Q: What does PBEsol on HSE06 geometries give for a Zr–Ca defect pair (Zr$_{Al}$–Ca$_{Al}$) in AlN (charge -1, spin 1/2, about Cs symmetry, nucleus: Al with 4 N at 1.89 to 1.90 Å, 5.29 Å from the atom with the most spin) (remark: the isotropic part lacks core polarization)?
A: The isotropic ²⁷Al HFCC is 12.2 MHz and the axial part b of the aluminum-27 hyperfine interaction (A∥ = A$_{iso}$ + 2b) is 0.40 MHz.

Q: What does r²SCAN on HSE06 geometries give for Ga on Al's site next to Hf on Al's site in α-Al2O3 [R-3c] (charge 0, spin 1/2, about C3 symmetry, nucleus: Al with 6 O at 1.80 to 2.00 Å, 3.79 Å from the atom with the most spin, mean of 3 alike) (remark: this charge is never the stable one; the isotropic part lacks core polarization)?
A: The isotropic ²⁷Al HFCC is 11.5 MHz and the axial part b of the aluminum-27 hyperfine interaction (A∥ = A$_{iso}$ + 2b) is 0.79 MHz.